Calculated properties

| Compound | System | Method | Remark | Surface energy σ (mean of both faces) [J m⁻²] | Energy measured from that of the bulk P21/c monoclinic structure [meV per cation] | Bulk energy difference ΔE, parent phase minus monoclinic (P21/c) phase [meV per cation] | Magnitude of the vacuum-level step across the film [eV] |
|---|---|---|---|---|---|---|---|
| isolated slab with 5 metal-atom layers built from bulk P42/nmc Hf0.5Zr0.5O2 in the (101) orientation | indexing cell: 3.6 × 3.6 × 5.2 Å, cation order: alternating Hf/Zr planes, adsorbates: none | r2SCAN on r2SCAN+rVV10 geometries | not checked against measurements | 1.28 | 473.2 | 114.1 | 0.02 |